- monoclinic HfO₂(1̄11) hydroxylated to 2.3 bridged and 2.3 terminal OH groups/nm², C atom (in C3NiO3; bonded to O and Ni, and to Hf of the surface) of the adsorbed product of the step Ni(CO)4 → Ni(CO)3* + CO, surface coverage 0.76 nm⁻²: HSE06 ΔSCF on r2SCAN+rVV10 geometries (remark: its lab check passed, but had no case like this; the product may have lower forms; less sure, as electrons probably drifted into a level that the hole pulls down) C 1s core ionization energy (relative to the vacuum level of the surface with no adsorbate, calibrated using one experimental peak) 292.71 eV
- bare Ge(100), with buckled dimers (p(2×2)), C atom (bonded to H and 2 C, and to Ge of the surface) of intact adsorbed RuCp2, coverage 0.78 per nm²: HSE06 ΔSCF on r2SCAN+rVV10 geometries (remark: its lab check passed, but had no case like this; partly dissociated, with a bond stretched by over 18%) C 1s core ionization energy (relative to the vacuum level of the surface with no adsorbate, calibrated using one experimental peak) 289.00 eV
- bare monoclinic-phase ZrO₂ (1̄11) substrate, C atom (bonded to 3 H and In, and to Zr of the surface) of intact adsorbed InMe3, surface coverage 0.75 nm⁻²: PBEsol ΔSCF on r2SCAN+rVV10 geometries (remark: its lab check passed, but had no case like this) C 1s core ionization energy (relative to the vacuum level of the surface with no adsorbate, calibrated using one experimental peak) 288.49 eV
- clean (110) surface of tungsten, C atom (in C12H30MoN4; bonded to 3 H and N; one of 4 alike) of reacted Mo(NtBu)2(NMe2)2 (split into C10H24MoN3 (on W) and C2H6N (on W)), surface coverage 0.67 nm⁻²: r2SCAN ΔSCF on r2SCAN+rVV10 geometries (remark: its lab check passed, but had no case like this; other products may be lower) E_B(C 1s) (E_F = 0, calibrated to one experimental line) 285.16 eV
- O-precovered Ru(0001) (0.25 ML, hcp sites, 2×2), C atom (bonded to 3 H and O; one of 3 alike) of intact adsorbed Si(nPr)(OMe)3, surface coverage 0.57 nm⁻²: r2SCAN ΔSCF on r2SCAN+rVV10 geometries (remark: its lab check passed, but had no case like this) E_B(C 1s) (E_F = 0, calibrated to one experimental line) 286.27 eV
- a-InGaZnO₄ functionalized with OH at 6.9 groups/nm², C atom (in C2H7GaNO; bonded to 3 H and N; one of 2 alike) of the adsorbed product of the step O-Ga(NMe2)2* + H2O → O-Ga(NMe2)(OH)* + HNMe2 (earlier: Ga(NMe2)3 monomer binds at O-H and loses NMe2 as HNMe2), surface coverage 0.86 nm⁻²: PBEsol ΔSCF on r2SCAN+rVV10 geometries (remark: its lab check passed, but had no case like this; one small patch, and a learned potential made the glass; the surface is metastable, as it has a lower form; the product may have lower forms) C 1s core ionization energy (relative to the vacuum level of the surface with no adsorbate, calibrated using one experimental peak) 290.81 eV
- α-cristobalite SiO₂(101) surface with 4.9 single silanol groups per nm², C atom (in a molecule with no bond to the surface; bonded to 3 H and C; one of 6 alike) of intact adsorbed W(NtBu)2(NMe2)2, surface coverage 0.61 nm⁻²: HSE06 ΔSCF on r2SCAN+rVV10 geometries (remark: its lab check passed, but had no case like this) C 1s core ionization energy (relative to the vacuum level of the surface with no adsorbate, calibrated using one experimental peak) 290.16 eV
- clean (110) surface of InAs, C atom (in C2H6Al; bonded to 3 H and Al; C-Al 1.98 Å) of the adsorbed product of the step AlMe3 → AlMe2* + Me*, surface coverage 0.64 nm⁻²: r2SCAN ΔSCF on r2SCAN+rVV10 geometries (remark: its lab check passed, but had no case like this; the product may have lower forms) C 1s core ionization energy (relative to the vacuum level of the surface with no adsorbate, calibrated using one experimental peak) 288.33 eV